Computed values

amorphous HfO2 with 6.7 OH per nm², (cyclopentadienyl)tris(dimethylamido)hafnium adsorbed on a full inhibitor layer of 3-hexyne (bound by hexyne + H* → C6H11*; 2.5 per nm²), 1.19 nm² cell, gas at 10 Pa by transition-state theory on HSE06-D3(BJ)//r2SCAN+rVV10 (remark: not checked against measurements; one patch of a glass that a learned potential made; with estimated vibrations) => log10 of the equilibrium site occupancy (fraction of sites) by the intact molecule at 250 °C, neglecting reactions -8.4
atomic I adsorbed on Sc/Si-terminated ScSi(010) (axes c < a < b) by optB88-vdW//rev-vdW-DF2 (remark: the same calculation in rev-vdW-DF2 missed its lab check on binding energies; the program warned about an electronic state) => Gibbs free energy change on adsorption (harmonic) at 200 °C and 10 Pa -2.93 eV, Gibbs free energy change on adsorption (harmonic) at 300 °C and 10 Pa -2.73 eV, Gibbs free energy change on adsorption (harmonic) at 400 °C and 10 Pa -2.53 eV
one Ni atom on free-standing pristine monolayer GaSe, where it lands, in a periodic sheet of 64 atoms by r2SCAN+rVV10 => absolute HOMO level on the vacuum scale, atom side -5.68 eV, lowest unoccupied level relative to vacuum on the atom side -3.68 eV
diamond-cubic Ge (Fd-3m, No. 227), Pt_Ge center, overall spin moment 1 μB when the defect charge is +1, 0 μB when it is 0 by HSE (remark: the spin is unsure; such values missed their lab check) => E_rel (q = +1, from the q = 0 geometry) 0.09 eV, electron–phonon coupling strength (Huang–Rhys factor) in charge state +1, from the geometry of charge state 0 11, effective phonon energy ħΩ in charge state +1, along the +1/0 configuration coordinate 8 meV, E_rel (q = 0, from the q = +1 geometry) 0.11 eV, electron–phonon coupling strength (Huang–Rhys factor) in charge state 0, from the geometry of charge state +1 10, effective phonon energy ħΩ in charge state 0, along the +1/0 configuration coordinate 11 meV
bare Si(100), with buckled dimers (p(2×2)), B atom (in B2H6; bonded to 3 H, and to Si of the surface) of reacted B2H6 (rearranged), coverage 0.85 per nm² by HSE06 ΔSCF on r2SCAN+rVV10 geometries (remark: not checked against measurements; other products may be lower) => ΔEB(B 1s) relative to B coordinated by 4 H and one B in B2H6 gas -3.41 eV
a-Si2N2O, one Kr atom, most stable site in a single supercell, center 2.68 Å from the nearest unperturbed host atom, shortest guest–host distance d(Kr–N) = 2.81 Å by r2SCAN+rVV10 (remark: not checked against measurements; a learned potential made the glass; bonds of the glass change; counted from a lower form of the glass) => incorporation energy E_inc (free-gas reference, negative means bound) 0.60 eV, ZPE correction to the solution energy 0.02 eV
the gas-phase reaction Ta(NEt)(OtBu)3 → Ta(NEt)(OtBu)2 + OtBu by a collision-limit estimate on r2SCAN-D4//PBE0-D3(BJ) (remark: not checked against measurements) => upper limit of log10 k∞ (k∞ in s⁻¹) at 200 °C -30.8, upper limit of log10 k∞ (k∞ in s⁻¹) at 300 °C -21.7, upper limit of log10 k∞ (k∞ in s⁻¹) at 400 °C -15.3
bare W(110), HfI4 adsorbed on a full inhibitor layer of butylphosphonic acid (bound by BuPO3H2 → PC4H10O3* + ½ H2; 5.4 per nm²), less one molecule per cell,, 1.48 nm² cell, gas at 10 Pa by transition-state theory on optB88-vdW//r2SCAN+rVV10 (remark: not checked against measurements; the reference layer relaxed to a lower form; with estimated vibrations) => log10 of the equilibrium site occupancy (fraction of sites) by the intact molecule at 250 °C, neglecting reactions -7.5
cubic AlPd (P2_13, No. 198), Al_i center by LAK + defect scattering theory (remark: not checked against measurements; may not be converged with the cell's size; another form has nearly the same energy) => residual resistivity per atomic percent in the dilute limit 15.5 μΩ cm per at.%
the reaction cyclo[CH2CH2CH2CH2CH2CH2CHCH]* → cyclo[CH2CH2CH2CHCH2CH2CHCH]* + H* on Ru(0001) by rev-vdW-DF2 => C–H distance in the transition state, breaking bond 1.66 angstrom, rigid-slab imaginary frequency at the first-order saddle point, given as a positive number 652 cm⁻¹, Bader charge on the adsorbate in the transition state (net) -0.47 e, zero-point vibrational energy correction to the forward reaction barrier -0.23 eV
a-GaZnO (Ga:Zn = 5:1), Ga atom (bonded to 5 O; 3.51 Å from the defect) at an O vacancy holding one H (charge +1; as H on metal; the missing O was bonded to 3 Ga; nearest metals Ga at 1.8 Å, Ga at 2.2 Å, Ga at 2.4 Å, Ga at 3.3 Å and Ga at 3.5 Å) by LAK on r2SCAN geometries (remark: such values missed their lab check; a learned potential made the glass; the sign means little, as η is near 1) => ⁷¹Ga quadrupole coupling C_Q (eQV_zz/h) -8.4 MHz
the reaction AlH(CH3)2* → AlH(CH3)* + CH3* on Al/Rh-terminated RhAl(110) by rev-vdW-DF2 (remark: this method puts whole depositions too far uphill; a bond is so stretched that an adsorbate may be little more than its pieces) => ΔEr (each adsorbed species calculated separately) -0.19 eV
aqueous reaction H3PO4 + Ga(OH)2(NHGa(OH)2(H2O))(H2O) → P(O)(OH)2(OGa(OH)2(H2O)) + Ga(OH)2(NH2)(H2O), 1 M undissociated species in pure water, implicit solvent only by r2SCAN-D4/SMD//B3LYP-D4 (remark: checked against only a few measurements) => Gibbs free energy of reaction at 25 °C -45.5 kJ/mol
ZrSiO4 (I41/amd), interstitial W by r2SCAN with HSE06 band edges (remark: a lower state may be missing; spin-orbit coupling matters here, and is left out; less sure for a partly filled d or f shell; an unsure finite-size correction; the host's gap may be too narrow) => charge-state transition level (6+/5+) referenced to the VBM 1.34 eV, charge-state transition level (6+/5+) under the CBM 5.10 eV, charge-state transition level (5+/3+) referenced to the VBM 2.57 eV, charge-state transition level (5+/3+) under the CBM 3.88 eV, charge-state transition level (3+/2+) referenced to the VBM 3.04 eV, charge-state transition level (3+/2+) under the CBM 3.41 eV
reaction NiCp(NO)(g) + 4 SiHCl3(g) + 4 H2(g) → NiSi(s) + CpH(g) + 3 SiCl2(g) + 6 HCl(g) + NH3(g) + H2O(g) by ωB97M-V with measured sublimation enthalpies and rev-vdW-DF2's formation energy of the solid (remark: this method missed its lab check) => enthalpy of reaction at 298 K 3.58 eV
disordered RuO2 layer on Ru(0001), with 3.8 OH per nm² (a model of ruthenium's native oxide), reaction pyridine → C5H5N* (in which its C bonds to the surface's O), 1.57 nm² cell by optB88-vdW//r2SCAN+rVV10 (remark: r2SCAN+rVV10 missed its lab check on barriers; a higher saddle may lie on the way; includes a rearrangement of the surface; its electronic state is in doubt; one patch of a glass that a learned potential made) => ETS − EIS, with the adsorbed state as initial state (IS) 1.94 eV
sphalerite-type AlN with Zn and Hf occupying 12.5% and 12.5% of the cation sublattice, respectively, zero stress, one Al36Zn6Hf6N48 special quasirandom structure (SQS) by GGA-PBEsol (remark: not checked against measurements) => a-axis lattice parameter 4.468 angstrom
a-InGaZnO4 obtained at a quenching rate of 3 K ps⁻¹, O atom (neighbours Ga at 1.85 Å (which has 5 O), Zn at 2.07 Å (5 O), In at 2.12 Å (6 O); H at 2.16 Å; 2.16 Å from the defect) at interstitial H (charge 0; as H on metal; nearest metals Zn at 1.8 Å, Ga at 2.2 Å, Zn at 2.4 Å, Zn at 2.6 Å and Ga at 2.7 Å) by HSE06 on r2SCAN geometries (remark: a learned potential made the glass; this form is never the stable one in HSE06) => spin-up minus spin-down s-electron count in the atomic PAW sphere 0.005 electrons, p spin population ρp inside the atom's PAW sphere 0.134 electrons
amorphous In-Ga-Zn oxide (In:Ga:Zn = 2:1:1), O atom (bonded to 2 In and 2 Ga at 1.88 to 2.41 Å), defect-free, quenched sample 3 by r2SCAN with semicore states (remark: such values missed their lab check; a learned potential made the glass) => nuclear quadrupole coupling constant C_Q of ¹⁷O -3.75 MHz
rutile cell of 16 TiO2 formula units with 1 Ti replaced with Sr and 1 O atom removed, lowest-energy ordering found, stress-free Cm structure, ideal rutile setting with a ≤ b, clamped single-domain response at 0 K by r2SCAN+rVV10 with PBEsol's Born charges and ε∞ (remark: this method missed its lab check; the rutile cell is partly reconstructed; the rutile cell can't hold a distortion that may lower it; the cell is polar, so this may be a frozen ferroelectric's response; undoped rutile TiO2 comes out much too soft) => min. principal dielectric constant (static) 57.5, intermediate principal component of the diagonalized static dielectric tensor 120, largest eigenvalue of the static dielectric tensor 202
dried non-crystalline SiO2 with strained, surface-exposed Si and free OH at an areal density of 1.4 nm⁻², O atom (bonded to H and C; accepting an H bond from O, donating an H bond to O) of intact adsorbed acetylacetone (enol), surface coverage 0.69 nm⁻² by HSE06 ΔSCF on r2SCAN+rVV10 geometries (remark: its lab check passed, but had no case like this; one small patch, and a learned potential made the glass; the surface is metastable, as it has a lower form; at best metastable, as a reacted form is lower) => BE(O 1s) relative to E_vac of the surface prior to adsorption (single-line experimental calibration) 539.58 eV, oxygen 1s core-electron binding energy shift (ΔCEBE) from the same level in the substrate 1.42 eV
bixbyite In2O3 (Ia-3, No. 206), Ga_In center, charge +1, spin 1/2, on the In site with 6 O at a mean 2.18 Å, about C1 symmetry, nucleus: Ga with 6 O at 1.97 to 2.13 Å, part of the defect, 2.13 Å from the atom with the most spin by HSE => nuclear quadrupole coupling constant (NQCC) of gallium-69 13.9 MHz, EFG asymmetry (Vxx − Vyy)/Vzz 0.42, Voronoi atomic spin population ρ -0.007 electrons, site-projected net spin of s character (PAW sphere) -0.003 electrons, p contribution to the site's PAW-sphere spin magnetisation -0.005 electrons, Nd↑ − Nd↓ in the atom's PAW sphere -0.001 electrons
clean α-Al2O3(0001), Cl atom (bonded to Hf, and to Al of the surface; Cl-Hf 2.59 Å, Cl-surface Al 2.27 Å; one of 2 alike) of intact adsorbed HfCl4, surface coverage 0.73 nm⁻² by r2SCAN ΔSCF on r2SCAN+rVV10 geometries (remark: its lab check passed, but had no case like this; at best metastable, as a reacted form is lower) => BE(Cl 2p3/2) relative to E_vac of the surface prior to adsorption (single-line experimental calibration) 204.63 eV
brookite-type TiO2 in which hafnium replaces 2 of the titanium atoms in 8 formula units, one quasi-random cell, stress-free, space group Pc by r2SCAN+rVV10 (remark: not checked against measurements; the brookite cell's phonons weren't tested) => lattice constant along the shortest axis 5.220 angstrom, median of the lattice constants a, b and c 5.523 angstrom, length of the longest unit-cell vector 9.343 angstrom, volume per f.u. 33.67 Å3, largest atomic shift from an ideal position 0.14 angstrom